Computed values

Na₃BN₂ [P2₁/c], +0.8% biaxial strain in the (100) plane by DFT (r2SCAN) -> electron effective mass 0.46 m₀
HfSiC₂ [P3m1] by DFT (PBE) -> electron effective mass 0.60 m₀